DFT results

silver aluminate (AgAlO$_{2}$) (P6$_{3}$/mmc), biaxially strained by +1.5% in the (0001) plane, cell otherwise fixed by GGA-PBEsol (remark: doubtful) => hole conductivity effective mass (directional harmonic mean) 2.295 m₀
SnZn$_{4}$SiO$_{8}$ (I-4) by GGA-PBE (remark: doubtful) => hole conductivity effective mass (directional harmonic mean) 3.163 m₀
4H-silicon carbide (P6$_{3}$mc), (11-20) plane strained biaxially by +1.6% by TPSS => hole conductivity effective mass (directional harmonic mean) 0.669 m₀ [measured: unstrained SiC (4H, P63mc): hole mass = 1 m_e (300 K)]
AuRbSe (Cmcm), (100) plane strained biaxially by +1.6% by PW91 => hole conductivity effective mass (directional harmonic mean) 0.917 m₀, E(ε) − E(0) 1.796 meV/atom, average in-plane normal stress (+ tensile, − compressive) 0.506 GPa
normal spinel magnesium orthotitanate (Fd-3m) by rev-vdW-DF2 (remark: doubtful) => hole conductivity effective mass (directional harmonic mean) 1.763 m₀
Bi$_{2}$MnSe$_{2}$Te$_{2}$, 2D form by r2SCAN meta-GGA => hole conductivity effective mass (directional harmonic mean) 0.317 m₀, maximum local spin moment 4.363 μB
Si$_{2}$CN$_{4}$ (Aea2), (001) plane strained biaxially by +1.2% by GFN1-xTB (tight binding) (remark: doubtful) => hole conductivity effective mass (directional harmonic mean) 2.647 m₀
tin diselenide (SnSe$_{2}$), 2D form by DFT-LDA => hole conductivity effective mass (directional harmonic mean) 0.332 m₀
GaIn$_{4}$AlTe$_{3}$Se$_{3}$, 2D form, isotropic in-plane strain of -0.75% by r2SCAN meta-GGA => hole conductivity effective mass (directional harmonic mean) 3.056 m₀, E(ε) − E(0) 1.044 meV/atom, mean normal membrane stress (tension positive) -0.588 N/m
Li6SbBi (R-3m), +1% biaxial strain in the (0001) plane, other dimensions held by SCAN => hole conductivity effective mass (directional harmonic mean) 0.222 m₀, average in-plane normal stress (+ tensile, − compressive) 0.864 GPa
GeSi3O8 (C2/m) by GGA-PBE => hole conductivity effective mass (directional harmonic mean) 1.311 m₀
Al$_{2}$Ga$_{4}$SbPAs$_{4}$ (C2), (001) plane strained biaxially by +1% by GGA-PBEsol => hole conductivity effective mass (directional harmonic mean) 0.108 m₀, E(ε) − E(0) 1.456 meV/atom, average in-plane normal stress (+ tensile, − compressive) 1.053 GPa